Calculations on the aqueous oxidation of the Si-H bond of Si(OSiH3)3-H (a cluster model of silicon's native oxide) by H2O2 with F⁻ (1 mol dm⁻³ preassociated etchant, 3 further water molecules treated explicitly, oxidation in more than one elementary step) with ωB97M-V/SMD//B3LYP-D4 (remark: this method missed its lab check) yield a reactant-complex free energy at 25 °C, referenced to the free reactants of 31.8 kJ/mol, a ΔG_TS1 referenced to the separate reactants (Si–O bond making and H transfer, T = 25 °C) of 57.2 kJ/mol, a ΔG(INT) vs. separated reactants (adduct, 25 °C) of 49.1 kJ/mol and a ΔG of the product complex vs. separated reactants (25 °C) of -427.1 kJ/mol. With r2SCAN + Landauer transport, we obtain for the Mo2N (fcc metal with ordered N in half of its octahedral holes)(001) / hcp Ru(0001) junction (lower crystal first, 6:17 ratio of surface cells, max. strain 1.8%, 4° between close-packed directions of adjacent crystals) (remark: this method missed its lab check on sharp joins of pure metals; an idealized interface; may not be converged) an ASR (area-specific resistance) of 2.07 fΩ m², an average interface reflection coefficient for electrons coming from the Mo2N below of 51.8 %, an average electron reflection coefficient, incident from the top Ru of 81.0 % and a Landauer–Büttiker conductance per unit area of 0.3213 ×10¹⁵ S/m². With RPBE//rev-vdW-DF2, we obtain for atomic Cl adsorbed on Si-terminated MnP-type RhSi(011) (axes b < a < c) precovered with 3.8 (Cp) per nm² (1.58 nm² of surface per periodic cell) (remark: the same calculation in rev-vdW-DF2 missed its lab check on clean surfaces; the layer rearranges into a higher form than its reference, and a lower one may exist; the search may have missed a lower arrangement of the layer; the clean surface's cell may differ in width) an E_ads − E_ads(clean surface), positive if weaker of 1.55 eV. With r2SCAN+rVV10, we obtain for ML SnSe (structure type: SnS) (under -4% biaxial strain, relaxed from a polar initial structure) (remark: not checked against measurements) an in-plane lattice constant along armchair of 4.302 Å, an in-plane lattice constant along zigzag of 4.009 Å, a thickness t between the top and bottom planes of atoms of 3.20 Å, an off-center displacement of the metal ions along the armchair axis of 0.253 Å, a 2D electric polarization in the plane of the sheet of 247 pC/m and an effective charge from the dipole moment per metal atom divided by its polar displacement of 5.3 e. Calculations on antipolar Pbca-Hf0.5Zr0.5O2 with 3.12% of the host cations replaced by magnesium and 1.56% of the oxygen sites left vacant to compensate (epitaxial constraint: polar phase (111), biaxial strain +3%, orientation of lowest energy for this phase, 1 SQS, Zr16Hf15MgO63) with PBEsol (remark: not checked against measurements) yield a ΔE relative to the polar Pca2_1 film of 6.8 meV per formula unit. With r2SCAN+rVV10, we obtain for Sb_4 adsorbed on NH-for-N substituted TiN(111) (the next N layer fully replaced by NH) (unreacted with the surface) (remark: this method missed its lab check; an idealized termination) an energy of the heaped or upright form less the flat-lying form of -1.14 eV. With r2SCAN, we obtain for an O atom (neighbours Ga at 1.80 Å (which has 3 O), Ga at 1.91 Å (5 O), In at 2.28 Å (6 O); 2.0 Å from the defect) at an O vacancy (charge +1; the missing O was bonded to 3 Ga; nearest metals Ga at 1.7 Å, Ga at 1.9 Å, Ga at 2.2 Å, Ga at 3.4 Å and Ga at 3.5 Å) in amorphous In-Ga oxide (In:Ga = 1:5) (remark: a learned potential made the glass; this form is never the stable one in HSE06) a Ns↑ − Ns↓ in the atom's PAW sphere of 0.005 electrons and a p spin population ρp inside the atom's PAW sphere of 0.066 electrons. With r2SCAN+rVV10, we obtain for a freestanding (111)-oriented HfO2 thin film 5 cation layers thick, cut from the ferroelectric orthorhombic Pca2_1 phase (polar axis: c, cell: 1x2 (90 Å²), positive face: F⁻ added, negative face: F replaces O, 3 of each per cell) (remark: not checked against measurements) an average Bader charge on the cations of cation plane 1, counting from the surface with positive polarization charge of 2.66 e, an average Bader charge on the cations of cation plane 2, counting from the surface with positive polarization charge of 2.66 e, an average Bader charge on the cations of cation plane 3, counting from the surface with positive polarization charge of 2.66 e, an average Bader charge on the cations of cation plane 4, counting from the surface with positive polarization charge of 2.66 e and an average Bader charge on the cations of cation plane 5, counting from the surface with positive polarization charge of 2.65 e. With LDA, we obtain for Ba-substituted perovskite SrTiO3 (1 Ba on Sr sites per 4 formula units) (film orientation: (001), biaxial strain: +2%, SG: Pm, axes: pseudocubic, a ≤ b) (remark: not checked against measurements; functionals give different space groups; for one orientation of the dopants; the cell is polar, so this may be a frozen ferroelectric's response; omits the quantum motion that keeps real SrTiO3 non-polar; includes local shifts around the defects) a point-charge polarization with formal ionic charges of 24.4 μC/cm2. Calculations on Mo (Im-3m) (relaxed (112)[-1-11] shear, constant hydrostatic P = 8 GPa, stress and strain measured from the pressurized state) with PBEsol yield a Cauchy shear stress τ under 19.2% shear deformation of 17.4 GPa and a Cauchy shear stress τ under 21% shear deformation of 16.6 GPa. Calculations on the C54 TiSi2 (011) twin boundary with Ag substituting for Ti (solute loading 3.53 atoms nm⁻², a the shortest axis, c the longest) with r2SCAN + Landauer transport (remark: this method missed its lab check on pure metals' clean boundaries; may not be converged) yield an excess specific resistance relative to the clean boundary of 3 fΩ m², an ASR (area-specific resistance) of 3.83 fΩ m², a mean probability of electron backscattering at the interface of 70.1 % and a Landauer–Büttiker conductance per unit area of 0.1831 ×10¹⁵ S/m². Calculations on gaseous Co(CO)(NO)(N2)⁻ (doublet, anion of: carbonyl(dinitrogen)(nitrosyl)cobalt) with ωB97X-D3(BJ) yield a Hirshfeld spin population on the nitrosyl ligand of 1.35 and a Hirshfeld spin population on the dinitrogen ligand of 0.25. Calculations on the isolated neutral Xe–Hg diatomic system (lowest-energy state found, with respect to the isolated atoms) with scalar-relativistic r2SCAN (remark: not checked against measurements) yield a two-body interaction energy at 2.6 Å separation of 1.369 eV, a two-body interaction energy at 2.8 Å separation of 0.737 eV, a two-body interaction energy at 3 Å separation of 0.381 eV, a two-body interaction energy at 3.25 Å separation of 0.150 eV, a two-body interaction energy at 3.5 Å separation of 0.045 eV and a two-body interaction energy at 3.75 Å separation of 0.001 eV. Calculations on the initial uptake of Mo(CO)6 after the inhibitor hexafluoroacetylacetone (enol) (100 Pa; a full layer wherever it stays) on clean Mo(110) vs. amorphous SiO2 with 4.1 OH/nm² (precursor partial pressure 10 Pa) with transition-state theory on r2SCAN+rVV10 (no better than guessing on published processes) (remark: this method missed its lab check on sticking probabilities; first steps on ideal surfaces, not a film's selectivity; one patch of a glass that a learned potential made; the slab has a lower form; this approach missed its lab check on selectivity; uptake on Mo(110) is rough) yield a log10 of the relative uptake rate on Mo(110) versus SiO2 at 150 °C of -30.6, a log10 of the relative uptake rate on Mo(110) versus SiO2 at 250 °C of -25.0 and a log10 of the relative uptake rate on Mo(110) versus SiO2 at 350 °C of -21.2. Calculations on the isolated neutral Ne–Na diatomic system (lowest-energy spin-unrestricted solution found) with scalar-relativistic r2SCAN yield a difference between the numbers of majority- and minority-spin electrons at 0.8 Å of 1, a difference between the numbers of majority- and minority-spin electrons at 0.9 Å of 1, a difference between the numbers of majority- and minority-spin electrons at 1 Å of 1, a difference between the numbers of majority- and minority-spin electrons at 1.1 Å of 1, a difference between the numbers of majority- and minority-spin electrons at 1.2 Å of 1 and a difference between the numbers of majority- and minority-spin electrons at 1.3 Å of 1. With HSE06 on r2SCAN geometries, we obtain for a Ga atom (neighbours O at 1.81, 1.86, 1.93 and 1.98 Å; nearest metal Ga at 2.94 Å; 4.92 Å from the defect) at an O vacancy (charge +1; the missing O was bonded to 3 Ga; nearest metals Ga at 1.8 Å, Ga at 1.8 Å, Ga at 1.9 Å, Ga at 3.4 Å and Ga at 3.5 Å) in Ga2O3 (amorphous) (remark: a learned potential made the glass; this form is never the stable one in HSE06) a Ns↑ − Ns↓ in the atom's PAW sphere of 0.002 electrons, a p spin population ρp inside the atom's PAW sphere of 0.002 electrons and an atomic d spin population ρd within the PAW radius of 0.001 electrons. Calculations on a nearest-neighbor Ga_Si–Se_Si pair in diamond cubic Si (Fd-3m) (charge +1, atom: Ga with 3 Si at 2.37 Å and 1 Se at 2.65 Å, part of the defect) with PBEsol ΔSCF on r2SCAN geometries (remark: such values missed their lab check, which had only other elements; one k-point can split like atoms by about 0.3 eV) yield a Ga 2p core-level binding energy shift relative to substitutional Ga on the Si site in charge state -1 of 1.21 eV. With HISS, we obtain for a-In-Zn-O (In:Zn = 1:5) containing an H_i defect (number of atoms: 150, sample index: 2, Fermi level: CBM, reference: ½H2) (remark: a learned potential made the glass; the activation energy is too high, to judge by measurements) a ΔEf(min) + ΔEm(long-range) for charge state +1 of 0.33 eV. Calculations on the gas-phase dissociative ionization e⁻ + AlMe(SMe) → Al(SMe)⁺ + CH3 + 2 e⁻ with B2GP-PLYP-D3(BJ)//ωB97X-D3(BJ) (remark: not checked against measurements) yield a thermochemical threshold Eth(0 K) of 9.84 eV. Calculations on V_Mo× in Mo2C (Pbcn) (chemical potentials bounded by the elemental phases or spontaneous vacancy formation, competing compounds not considered) with PBEsol on r2SCAN geometries (remark: not checked against measurements) yield a Mo-rich formation energy of 2.93 eV and a C-rich formation energy of 2.63 eV. With scalar-relativistic r2SCAN, we obtain for the isolated neutral Ag–Lu diatomic system (lowest-energy spin-unrestricted solution found) a ⟨S²⟩ value at R = 0.4 Å of 0.34, a ⟨S²⟩ value at R = 0.45 Å of 6.01, a ⟨S²⟩ value at R = 0.5 Å of 6.01, a ⟨S²⟩ value at R = 0.6 Å of 6.00, a ⟨S²⟩ value at R = 0.7 Å of 6.00 and a ⟨S²⟩ value at R = 0.8 Å of 2.09. With r2SCAN, we obtain for an O atom (neighbours Ga at 2.03 Å (which has 5 O), Ga at 2.07 Å (4 O), In at 2.13 Å (5 O), In at 2.24 Å (4 O); 2.48 Å from the defect) at an O vacancy holding one H (charge 0; as H on metal; the missing O was bonded to 3 In and 1 Ga; nearest metals Ga at 1.8 Å, In at 2.2 Å, In at 2.4 Å, In at 2.8 Å and Ga at 3.0 Å) in amorphous InGaO_x (In/Ga = 1/2) (remark: not checked against measurements; a learned potential made the glass; this form is never the stable one in HSE06) an isotropic component of the ¹⁷O hyperfine tensor of -51.4 MHz, a ¹⁷O hyperfine coupling Axx (smallest-magnitude principal value) of -42.2 MHz, a principal value of A(¹⁷O) with the second-largest magnitude of -42.4 MHz and a largest-magnitude principal value of the ¹⁷O hyperfine tensor of -69.6 MHz. Calculations on the gas-phase reaction TaF4(OEt) → TaHF4 + MeCHO with transition-state theory on CCSD(T)//PBE0-D3(BJ) (remark: not checked against measurements; the saddle lies below the separated products) yield a log10(k∞/s⁻¹) at 200 °C of -8.7, a log10(k∞/s⁻¹) at 300 °C of -4.8 and a log10(k∞/s⁻¹) at 400 °C of -2.1. Calculations on CsCl-type NiAl(110) roughened by a two-layer-high mound of about one monolayer of its own atoms (surface unit cell of area 93 Å²) with PBEsol + Boltzmann transport (remark: the same calculation in r2SCAN missed its lab check on pure metals) yield a diffusivity of surface scattering, 1 - p (0 if perfectly specular) of 0.871, a dρ/d(1/t) per surface in the thick-film limit, averaged over transport directions of 11.98 μΩ cm nm, a surface-scattering contribution to the resistivity–thickness product per surface, thick-film limit, current along [001] of 8.49 μΩ cm nm and a surface-scattering contribution to the resistivity–thickness product per surface, thick-film limit, current along [1-10] of 15.50 μΩ cm nm. Calculations on gaseous AsF⁻ (doublet, anion of: arsenic monofluoride) with ωB97X-D3(BJ) yield an interatomic distance d(As-F) of 1.842 Å. With harmonic transition-state theory on RPBE//rev-vdW-DF2, we obtain for the reaction RuCp2* → Ru(cyclo[CCHCHCHCH])(Cp)* + H* on Ru(0001) precovered with 7.5 H per nm² (1.59 nm² of surface per periodic cell) (remark: may be too fast, as any rise to the separated fragments isn't counted; the reactant is unbound in this method, so this means little) a log10 of the rate constant of the forward reaction in s⁻¹ at 200 °C of 11.9, a log10 of the rate constant of the forward reaction in s⁻¹ at 300 °C of 12.1 and a log10 of the rate constant of the forward reaction in s⁻¹ at 400 °C of 12.2. Calculations on the reaction Cl* + H* → HCl(g) (recombinative desorption) at neighbouring atoms of two dimers in one row (Si-Cl and Si-H) on otherwise H-passivated Si(001)-(2×1) surface with the first atom dimerized with a single Sb atom (no H on Sb, 2.36 nm² surface cell) with rev-vdW-DF2//r2SCAN+rVV10 (remark: not checked against measurements) yield an energy change of reaction, final state = separated products of 3.12 eV. With rev-vdW-DF2//r2SCAN+rVV10, we obtain for MoCl5 adsorbed on a full inhibitor layer of aniline (bound by aniline + OH* → C6H6N* + H2O; 4.2 per nm²), less one molecule per cell, on Cu2O(100) with 5.6 bridging OH per nm² (a model of copper's native oxide) (1.43 nm² cell) (remark: not checked against measurements; the adsorbed precursor is ionized, so this holds only at about one per cell) a molecular adsorption energy, E(surface + molecule) − E(surface) − E(molecule) of -1.41 eV. With r2SCAN+rVV10, we obtain for initially bare Ge(100), with buckled dimers (p(2×2)), after adsorbing 1.6 H per nm² (1.28 nm² cell) (remark: this method missed its lab check on level shifts) a vacuum potential energy step change from the unmodified surface, relative to the deep-slab potential of -0.03 eV. Calculations on SiI3CH3 on Si-terminated NbSi2(10-12) with rev-vdW-DF2 (remark: this method missed its lab check; an adsorbed state has a lower form, perhaps behind a barrier) yield a ΔE_ads (negative for stable adsorption) of -0.78 eV and a formation energy referenced to gas-phase CH4, SiH4, HI and H2 of -2.74 eV. With ωB97M-V/SMD//B3LYP-D4 with no outer waters and a literature proton hydration energy, we obtain for the aqueous equilibrium [VO(O2)(H2O)4]⁺ ⇌ [VO(O2)(OH)(H2O)3] + H⁺ (ligand, in any protonation state: peroxide) (remark: this method missed its lab check; the method's mean absolute error on like measurements is 4.1 log units) an acidity constant pK_a at 25 °C of 0.6 and a ΔG°_rxn(25 °C) of 3.4 kJ/mol. With ωB97M-V//ωB97X-D3(BJ), we obtain for the gas-phase ion-pair formation e⁻ + MoCl5(NHMe2) → MoCl4(NHMe2)⁺ + Cl⁻ + e⁻ (remark: not checked against measurements) a thermochemical threshold Eth(0 K) of 6.37 eV.